{"compound": "h-BN", "space_group": "P63/mmc", "system": "C on N's site next to Si on B's site, at the measured lattice, charge +1, spin 1/2, about Cs symmetry, nucleus: B with 3 N at 1.44 to 1.46 Å, 2.79 Å from the atom with the most spin", "method": "PBEsol on HSE06 geometries", "isotropic ¹¹B hyperfine coupling constant [MHz]": -1.54, "axial part b of the boron-11 hyperfine tensor (where A∥ = a + 2b) [MHz]": 0.58, "¹¹B quadrupolar coupling constant CQ [MHz]": 3.49, "net unpaired spin inside the atomic Voronoi polyhedron [electrons]": 0.010}